DFT results

| compound | system | theory | remark | result |
|---|---|---|---|---|
| a 5-layer stack of WS2 in AbA BcB AbA CaC AbA stacking | sites lettered from the bottom, anions in capitals | optB86b-vdW | not checked against measurements | mean on-site electrostatic potential of layer 2 with respect to that of layer 1 (layers labeled from the bottom) -48.7 mV; mean on-site electrostatic potential of layer 3 with respect to that of layer 2 (layers labeled from the bottom) 56.8 mV; mean on-site electrostatic potential of layer 4 with respect to that of layer 3 (layers labeled from the bottom) 57.0 mV; mean on-site electrostatic potential of layer 5 with respect to that of layer 4 (layers labeled from the bottom) -63.8 mV |
| 5L WSe₂ (AbA BcB AbA CaC AcA) | anion positions in capital letters, lowest atomic plane first | rev-vdW-DF2 with spin-orbit coupling | not checked against measurements | mean on-site electrostatic potential of layer 2 with respect to that of layer 1 (layers labeled from the bottom) -40.2 mV; mean on-site electrostatic potential of layer 3 with respect to that of layer 2 (layers labeled from the bottom) 50.8 mV; mean on-site electrostatic potential of layer 4 with respect to that of layer 3 (layers labeled from the bottom) 51.6 mV; mean on-site electrostatic potential of layer 5 with respect to that of layer 4 (layers labeled from the bottom) -8.9 mV |
| 5-layer stack of MoS2 in AbA CaC BcB CbC BaB stacking | anion positions in capital letters, lowest atomic plane first | optB86b-vdW | not checked against measurements | mean on-site electrostatic potential of layer 2 with respect to that of layer 1 (layers labeled from the bottom) 66.7 mV; mean on-site electrostatic potential of layer 3 with respect to that of layer 2 (layers labeled from the bottom) 58.1 mV; mean on-site electrostatic potential of layer 4 with respect to that of layer 3 (layers labeled from the bottom) -0.1 mV; mean on-site electrostatic potential of layer 5 with respect to that of layer 4 (layers labeled from the bottom) -65.2 mV |
| 3-layer stack of BN in Ab Ca Ac stacking | anion positions in capital letters, lowest atomic plane first | rev-vdW-DF2 | not checked against measurements | mean on-site electrostatic potential of layer 2 with respect to that of layer 1 (layers labeled from the bottom) -106.3 mV; mean on-site electrostatic potential of layer 3 with respect to that of layer 2 (layers labeled from the bottom) -29.1 mV |
| stack of α-In2Se3-type Ga2Se3 (fourfold side up), α-In2Se3-type Ga2Se3 (fourfold side down) and α-In2Se3-type Ga2Se3 (fourfold side down) (bottom to top) in AcBbA BaAcB AbBcA stacking | anion positions in capital letters, lowest atomic plane first | optB86b-vdW | not checked against measurements; rough, as the gap is nearly or fully closed | mean on-site electrostatic potential of layer 2 with respect to that of layer 1 (layers labeled from the bottom) 102.4 mV; mean on-site electrostatic potential of layer 3 with respect to that of layer 2 (layers labeled from the bottom) -822.0 mV |
| a 4-layer stack of InSe in AbbA CaaC AbbA BccB stacking | sites lettered from the bottom, anions in capitals | LDA | not checked against measurements | mean on-site electrostatic potential of layer 2 with respect to that of layer 1 (layers labeled from the bottom) 38.6 mV; mean on-site electrostatic potential of layer 3 with respect to that of layer 2 (layers labeled from the bottom) -15.2 mV; mean on-site electrostatic potential of layer 4 with respect to that of layer 3 (layers labeled from the bottom) -34.6 mV |
| a 3-layer stack of GaS in AbbA BccB AbbA stacking | sites lettered from the bottom, anions in capitals | LDA | not checked against measurements | mean on-site electrostatic potential of layer 2 with respect to that of layer 1 (layers labeled from the bottom) -18.9 mV; mean on-site electrostatic potential of layer 3 with respect to that of layer 2 (layers labeled from the bottom) 18.9 mV |
| 4-layer stack of H-MoTe2 in AbA BcB AbA BaB stacking | anion positions in capital letters, lowest atomic plane first | rev-vdW-DF2 with spin-orbit coupling | not checked against measurements | mean on-site electrostatic potential of layer 2 with respect to that of layer 1 (layers labeled from the bottom) -45.1 mV; mean on-site electrostatic potential of layer 3 with respect to that of layer 2 (layers labeled from the bottom) 53.1 mV; mean on-site electrostatic potential of layer 4 with respect to that of layer 3 (layers labeled from the bottom) -6.5 mV |